DFT results

AsP2O7 [P1]
functional: r2SCAN meta-GGA
O 2p orbital occupancy per atom: 4.9
centroid of the occupied O 2p PDOS (E_VBM = 0): -3.94 eV

CaMoO3 [P2_1/c]
functional: r2SCAN+U
Mo 4d orbital occupancy per atom: 3.8
centroid of the occupied Mo 4d PDOS (E_VBM = 0): -4.07 eV
O 2p orbital occupancy per atom: 5.1
centroid of the occupied O 2p PDOS (E_VBM = 0): -4.00 eV

NiCoMnS3 [P2_1/m]
functional: r2SCAN+rVV10
Ni 3d orbital occupancy per atom: 8.7
occupied Ni 3d band centre relative to E_F: -2.37 eV
Co 3d orbital occupancy per atom: 7.6
occupied Co 3d band centre relative to E_F: -2.65 eV
Mn 3d orbital occupancy per atom: 5.5
occupied Mn 3d band centre relative to E_F: -3.22 eV

SnSi2Se6 [C2/c]
functional: r2SCAN+rVV10
Sn 5s orbital occupancy per atom: 1.3
centroid of the occupied Sn 5s PDOS (E_VBM = 0): -7.92 eV
Sn 5p orbital occupancy per atom: 2.0
Si 3p orbital occupancy per atom: 2.3
Se 4p orbital occupancy per atom: 4.4
centroid of the occupied Se 4p PDOS (E_VBM = 0): -2.36 eV

NaPbTi2O6 [C2/c]
functional: r2SCAN meta-GGA
O 2p orbital occupancy per atom: 4.9
occupied O 2p band centre relative to E_F: -3.65 eV

GdGaGe2O7 [P2_1/c]
functional: r2SCAN meta-GGA
Gd 5d orbital occupancy per atom: 1.1
centroid of the occupied Gd 5d PDOS (E_VBM = 0): -2.60 eV
Gd 4f orbital occupancy per atom: 7.1
centroid of the occupied Gd 4f PDOS (E_VBM = 0): -2.23 eV
Ga 4s orbital occupancy per atom: 0.5
centroid of the occupied Ga 4s PDOS (E_VBM = 0): -5.93 eV

Ti2AgAl3 [R-3m]
functional: r2SCAN meta-GGA
Ti 3d orbital occupancy per atom: 2.9
occupied Ti 3d band centre relative to E_F: -1.32 eV
Ag 4d orbital occupancy per atom: 9.7
occupied Ag 4d band centre relative to E_F: -6.37 eV
Al 3p orbital occupancy per atom: 2.6
occupied Al 3p band centre relative to E_F: -3.59 eV

LaTa2Co9 [R-3m]
functional: r2SCAN meta-GGA
Co 3d orbital occupancy per atom: 7.7
occupied Co 3d band centre relative to E_F: -2.66 eV